With DFT (PBEsol), we obtain for Au adatom on Au(1 ML)/Ru(0001), pseudomorphic (remark: the same calculation in r2SCAN+rVV10 missed its lab check on metal adatoms; the added element's arrangement is assumed) an adsorption energy from the free atom (negative if bound) of -2.618 eV.
With DFT (PBEsol), we obtain for a single Cu adatom on a 3% biaxially stretched Cu(111) surface (remark: the same calculation in r2SCAN+rVV10 missed its lab check on metal adatoms) an adsorption energy from the free atom (negative if bound) of -3.092 eV.
With r2SCAN+rVV10, we obtain for a single Cu_ad on Mo(110) + 0.5 ML O (2×1 adlayer in 3-fold hollows) (remark: this method missed its lab check on metal adatoms) an adsorption energy from the free atom (negative if bound) of -3.004 eV.
Calculations on an individual molybdenum atom adsorbed on the (110) surface of tungsten under an equibiaxial compressive strain of 3% with r2SCAN+rVV10 (remark: this method missed its lab check on metal adatoms) yield an adsorption energy from the free atom (negative if bound) of -5.125 eV.